Computed values

r2SCAN predicts that the (010) face of barium metatantalate in Pmc2_1 has a surface energy of 0.88 J/m^2. r²SCAN+rVV10 predicts that the (01-11) face of SrAlSiH in P3m1 (remark: may be polar) has a surface energy of 1.07 J/m^2.